Compound, System, Method, Remark, Result
the gas-phase reaction Si(CH3)3(OCH3) + Si(OOH)(OSiH3)3 → Si(CH3)3(OOSi(OSiH3)3) + CH3OH, second reactant: a molecular model of a hydroperoxide; surface modeled: silica, ωB97M-V//ωB97X-D3(BJ), -, "κ_Eckart (highest TS, 100 °C) 1; κ_Eckart (highest TS, 200 °C) 1; κ_Eckart (highest TS, 300 °C) 1; κ_Eckart (highest TS, 400 °C) 1"
bimolecular gas-phase abstraction step H + Nb(CH3)3Cl2 → Nb(CH3)3Cl + HCl, -, ωB97M-V//ωB97X-D3(BJ), -, "κ_Eckart (highest TS, 100 °C) 5.7; κ_Eckart (highest TS, 200 °C) 2.8; κ_Eckart (highest TS, 300 °C) 2; κ_Eckart (highest TS, 400 °C) 1.7"
gas-phase ligand exchange Ni(CH2CHCH2)Cp + Zn(C2H5)2 → Ni(C2H5)Cp + Zn(CH2CHCH2)(C2H5), -, ωB97M-V//ωB97X-D3(BJ), -, "κ_Eckart (highest TS, 100 °C) 1; κ_Eckart (highest TS, 200 °C) 1; κ_Eckart (highest TS, 300 °C) 1; κ_Eckart (highest TS, 400 °C) 1"
gas-phase reaction MoF6 + Si(OH)(NH2)3 → Mo(OSi(NH2)3)F5 + HF, second reactant: a molecular model of a silanol on nitride; surface modeled: silicon nitride, ωB97M-V//ωB97X-D3(BJ), -, "κ_Eckart (highest TS, 100 °C) 1.2; κ_Eckart (highest TS, 200 °C) 1.1; κ_Eckart (highest TS, 300 °C) 1.1; κ_Eckart (highest TS, 400 °C) 1.1"
the gas-phase protolysis TiF4 + (CH3)3CNH2 → Ti((CH3)3CNH)F3 + HF, -, ωB97M-V//ωB97X-D3(BJ), -, "κ_Eckart (highest TS, 100 °C) 1; κ_Eckart (highest TS, 200 °C) 1; κ_Eckart (highest TS, 300 °C) 1; κ_Eckart (highest TS, 400 °C) 1"
gas-phase ligand exchange Pt(MeCp)(CH3)3 + AlI3 → Pt(MeCp)(CH3)2I + Al(CH3)I2, -, ωB97M-V//ωB97X-D3(BJ), -, "κ_Eckart (highest TS, 100 °C) 1; κ_Eckart (highest TS, 200 °C) 1; κ_Eckart (highest TS, 300 °C) 1; κ_Eckart (highest TS, 400 °C) 1"
the gas-phase ligand exchange ReF6 + Si2H6 → ReHF5 + SiH3SiH2F, -, ωB97M-V//ωB97X-D3(BJ), -, "κ_Eckart (highest TS, 100 °C) 1; κ_Eckart (highest TS, 200 °C) 1; κ_Eckart (highest TS, 300 °C) 1; κ_Eckart (highest TS, 400 °C) 1"
gas-phase reaction Mo(MeCp)(CO)(NO) + cyclo[NHSiH2NHSiH2] → MoH(cyclo[NSiH2NHSiH2])(MeCp)(CO)(NO), second reactant: a molecular model of a silazane ring of two Si; surface modeled: silicon nitride, ωB97M-V//ωB97X-D3(BJ), -, "κ_Eckart (highest TS, 100 °C) 1; κ_Eckart (highest TS, 200 °C) 1; κ_Eckart (highest TS, 300 °C) 1; κ_Eckart (highest TS, 400 °C) 1"
vapor-phase conversion of NbI5 and CH3 into NbI4 and CH3I by an abstraction mechanism, -, ωB97M-V//ωB97X-D3(BJ), -, "κ_Eckart (highest TS, 100 °C) 0.99; κ_Eckart (highest TS, 200 °C) 0.99; κ_Eckart (highest TS, 300 °C) 0.99; κ_Eckart (highest TS, 400 °C) 0.99"
gas-phase abstraction Ti(N(CH3)2)4 + CH3 → Ti(CH3NCH2)(N(CH3)2)3 + CH4, -, ωB97M-V//ωB97X-D3(BJ), -, "κ_Eckart (highest TS, 100 °C) 4.2; κ_Eckart (highest TS, 200 °C) 2.4; κ_Eckart (highest TS, 300 °C) 1.8; κ_Eckart (highest TS, 400 °C) 1.5"
the gas-phase abstraction MoO2Cl2 + H → MoO2Cl + HCl, -, ωB97M-V//ωB97X-D3(BJ), -, "κ_Eckart (highest TS, 100 °C) 1.1; κ_Eckart (highest TS, 200 °C) 1.1; κ_Eckart (highest TS, 300 °C) 1; κ_Eckart (highest TS, 400 °C) 1"
gas-phase oxidative addition Ru(C2H5)Cp(CO) + SiH2Cl2 → RuH(SiHCl2)(C2H5)Cp(CO), -, ωB97M-V//ωB97X-D3(BJ), -, "κ_Eckart (highest TS, 100 °C) 1; κ_Eckart (highest TS, 200 °C) 1; κ_Eckart (highest TS, 300 °C) 1; κ_Eckart (highest TS, 400 °C) 1"
the gas-phase ligand exchange ZrCl4 + SiH2I2 → ZrCl3I + SiH2ClI, -, ωB97M-V//ωB97X-D3(BJ), -, "κ_Eckart (highest TS, 100 °C) 1; κ_Eckart (highest TS, 200 °C) 1; κ_Eckart (highest TS, 300 °C) 1; κ_Eckart (highest TS, 400 °C) 1"
the gas-phase reaction HfCp2Cl2 + Si(OH)(CH3)(OSiH3)2 → Hf(OSi(CH3)(OSiH3)2)Cp2Cl + HCl, second reactant: a molecular model of a silanol beside a methyl; surface modeled: a low-k organosilicate, ωB97M-V//ωB97X-D3(BJ), -, "κ_Eckart (highest TS, 100 °C) 1; κ_Eckart (highest TS, 200 °C) 1; κ_Eckart (highest TS, 300 °C) 1; κ_Eckart (highest TS, 400 °C) 1"
vapor-phase conversion of IrCl3 and CH3 into IrCl2 and CH3Cl by an abstraction mechanism, -, ωB97M-V//ωB97X-D3(BJ), -, "κ_Eckart (highest TS, 100 °C) 1.1; κ_Eckart (highest TS, 200 °C) 1; κ_Eckart (highest TS, 300 °C) 1; κ_Eckart (highest TS, 400 °C) 1"
"WF6 + SiCl2 → W(SiCl2F)F5 (insertion, gas phase)", -, ωB97M-V//ωB97X-D3(BJ), -, "κ_Eckart (highest TS, 100 °C) 1; κ_Eckart (highest TS, 200 °C) 1; κ_Eckart (highest TS, 300 °C) 1; κ_Eckart (highest TS, 400 °C) 1"
the gas-phase protolysis TaBr5 + HCl → TaBr4Cl + HBr, -, ωB97M-V//ωB97X-D3(BJ), -, "κ_Eckart (highest TS, 100 °C) 1.2; κ_Eckart (highest TS, 200 °C) 1.1; κ_Eckart (highest TS, 300 °C) 1.1; κ_Eckart (highest TS, 400 °C) 1.1"
gas-phase reaction C6H5NH2 + Si(OH)(OSiH3)3 → H2O + Si(OSiH3)3(NHC6H5), second reactant: a molecular model of a lone silanol; surface modeled: silica, ωB97M-V//ωB97X-D3(BJ), -, "κ_Eckart (highest TS, 100 °C) 2.9; κ_Eckart (highest TS, 200 °C) 1.9; κ_Eckart (highest TS, 300 °C) 1.5; κ_Eckart (highest TS, 400 °C) 1.3"
gas-phase reaction RuO4 + SiF(OH)(OSiH3)2 → RuO3(OSiF(OSiH3)2)(OH), second reactant: a molecular model of a silanol beside a fluoride; surface modeled: silica, ωB97M-V//ωB97X-D3(BJ), -, "κ_Eckart (highest TS, 100 °C) 1.6; κ_Eckart (highest TS, 200 °C) 1.3; κ_Eckart (highest TS, 300 °C) 1.2; κ_Eckart (highest TS, 400 °C) 1.2"
bimolecular oxidative-addition reaction between Pt(CH3)2(g) and SiH2Cl2(g) producing Pt(SiH2Cl)(CH3)2Cl(g), -, ωB97M-V//ωB97X-D3(BJ), -, "κ_Eckart (highest TS, 100 °C) 1; κ_Eckart (highest TS, 200 °C) 1; κ_Eckart (highest TS, 300 °C) 1; κ_Eckart (highest TS, 400 °C) 1"
gas-phase ligand exchange Cu(hfac)(vtms) + AlH3 → CuH(vtms) + AlH2(hfac), "hfac: hexafluoroacetylacetonate, vtms: vinyltrimethylsilane, SiC5H12", ωB97M-V//ωB97X-D3(BJ), -, "κ_Eckart (highest TS, 100 °C) 1; κ_Eckart (highest TS, 200 °C) 1; κ_Eckart (highest TS, 300 °C) 1; κ_Eckart (highest TS, 400 °C) 1"
TaBr5 + N2H4 → Ta(NH2NH)Br4 + HBr (gas-phase protonolysis), -, ωB97M-V//ωB97X-D3(BJ), -, "κ_Eckart (highest TS, 100 °C) 1; κ_Eckart (highest TS, 200 °C) 1; κ_Eckart (highest TS, 300 °C) 1; κ_Eckart (highest TS, 400 °C) 1"
gas-phase ligand exchange Rh(acac)(cod) + BH3 → RhH(cod) + BH2OC(CH3)(CHC(CH3)(O)), "acac: acetylacetonate, cod: 1,5-cyclooctadiene", ωB97M-V//ωB97X-D3(BJ), -, "κ_Eckart (highest TS, 100 °C) 1; κ_Eckart (highest TS, 200 °C) 1; κ_Eckart (highest TS, 300 °C) 1; κ_Eckart (highest TS, 400 °C) 1"
gas-phase insertion MoH2Cp2 + SiF2 → MoH(SiHF2)Cp2, -, ωB97M-V//ωB97X-D3(BJ), -, "κ_Eckart (highest TS, 100 °C) 1.1; κ_Eckart (highest TS, 200 °C) 1.1; κ_Eckart (highest TS, 300 °C) 1.1; κ_Eckart (highest TS, 400 °C) 1"
gas-phase reaction CoCp(CO) + Si(CH3)(OSiH3)3 → Co(Si(OSiH3)3)(CH3)Cp(CO), second reactant: a molecular model of a methyl; surface modeled: a low-k organosilicate, ωB97M-V//ωB97X-D3(BJ), "another of the model's groups binds in the highest saddle, which may lie too low", "singlet-path transmission coefficient κ (Eckart tunneling, highest TS, 100 °C) 1; singlet-path transmission coefficient κ (Eckart tunneling, highest TS, 200 °C) 1; singlet-path transmission coefficient κ (Eckart tunneling, highest TS, 300 °C) 1; singlet-path transmission coefficient κ (Eckart tunneling, highest TS, 400 °C) 1"
gas-phase silyl group transfer between Zn(CH3)2 and SiH4 producing Zn(SiH3)(CH3) and CH4, -, ωB97M-V//ωB97X-D3(BJ), -, "κ_Eckart (highest TS, 100 °C) 6.5; κ_Eckart (highest TS, 200 °C) 2.7; κ_Eckart (highest TS, 300 °C) 1.9; κ_Eckart (highest TS, 400 °C) 1.6"
gas-phase abstraction Rh(acac)(cod) + H → Rh(cyclo[CH2CH2CHCHCH2CHCHCH])(acac) + H2, "acac: acetylacetonate, cod: 1,5-cyclooctadiene", ωB97M-V//ωB97X-D3(BJ), -, "κ_Eckart (highest TS, 100 °C) 3.1; κ_Eckart (highest TS, 200 °C) 2; κ_Eckart (highest TS, 300 °C) 1.6; κ_Eckart (highest TS, 400 °C) 1.4"
gas-phase reaction MoO2Br2 + Si(NH2)4 → MoO(OSi(NH2)3)(NH2)Br2, second reactant: a molecular model of an amino group; surface modeled: silicon nitride, ωB97M-V//ωB97X-D3(BJ) (ωB97X-V for some structures), "another of the model's groups binds in the highest saddle, which may lie too low", "κ_Eckart (highest TS, 100 °C) 1; κ_Eckart (highest TS, 200 °C) 1; κ_Eckart (highest TS, 300 °C) 1; κ_Eckart (highest TS, 400 °C) 1"
vapor-phase ligand metathesis of ZrCl4 with Si2H6 giving ZrHCl3 and SiH3SiH2Cl, -, ωB97M-V//ωB97X-D3(BJ), -, "κ_Eckart (highest TS, 100 °C) 1; κ_Eckart (highest TS, 200 °C) 1; κ_Eckart (highest TS, 300 °C) 1; κ_Eckart (highest TS, 400 °C) 1"
vapor-phase conversion of RhCl(CO)2 and SiCl3 into Rh(CO)2 and SiCl4 by an abstraction mechanism, -, ωB97M-V//ωB97X-D3(BJ), -, "κ_Eckart (highest TS, 100 °C) 1; κ_Eckart (highest TS, 200 °C) 1; κ_Eckart (highest TS, 300 °C) 1; κ_Eckart (highest TS, 400 °C) 1"
gas-phase silyl group transfer between WF6 and SiH2Cl2 producing W(SiHCl2)F5 and HF, -, ωB97M-V//ωB97X-D3(BJ), -, "κ_Eckart (highest TS, 100 °C) 2.9; κ_Eckart (highest TS, 200 °C) 1.9; κ_Eckart (highest TS, 300 °C) 1.5; κ_Eckart (highest TS, 400 °C) 1.3"
SiH2Cl2 + (CH3)3CNH2 → SiH2ClNHC(CH3)3 + HCl (gas-phase protonolysis), -, ωB97M-V//ωB97X-D3(BJ), -, "κ_Eckart (highest TS, 100 °C) 1; κ_Eckart (highest TS, 200 °C) 1; κ_Eckart (highest TS, 300 °C) 1; κ_Eckart (highest TS, 400 °C) 1"